crystal & symmetry & system & theory & calculated Eg^dir [eV] \\
\hline
Sc2SbAsO6 & R3m & - & DSH & 6.309 \\
cubic Li₃SeO₄F & P4̄3m & - & MS2 & 5.177 \\
trigonal calcium zinc oxide (CaZn₇O₈) & P3m1 & - & GW (G₀W₀@HSE06) & 3.401 \\
triclinic Bi₂In₂S₅O & P1 & -2.25% biaxial strain in (010), no Poisson relaxation & hybrid DFT (HSE06) & 2.497 \\
rhombohedral PbSnSSe & R3m & -0.8% uniaxial strain parallel to [11̄00] & DFT (r2SCAN) & 0.206 \\
monoclinic GeSi₂C₃ & Cm & +2% biaxial strain in (001), no Poisson relaxation & hybrid DFT (HSE06) & 2.524 \\
half-Heusler TiCoAs & - & at 12 GPa & hybrid DFT (HSE06) & 2.881 \\
tetragonal Cs₂NbOCl₅ & I4mm & - & hybrid DFT (HSE06) & 3.557 \\